Computed values

Within HSE, a neutral Cs interstitial in Cs2BiCl5 (I4mm) (32-atom cell) is found to have a maximum atomic displacement in the host lattice of 0.319 Å.
WIr3(100) (Pmmn) (8.7 Å film) was studied in r²SCAN, where its average nearest-neighbour interatomic distance equals 2.619 Å, its film thickness t from the outermost nuclear positions equals 6.561 Å and its minimum distance between any two atoms equals 2.587 Å.
Within r²SCAN, ZrPdSb(001) (Pnma) (7.9 Å film) is found to have an electron work function of 3.69 eV.
Within HSE, the (001) surface of Pd6CuAl2 (Fmmm) (18.2 Å film) is found to have an electron work function of 4.77 eV.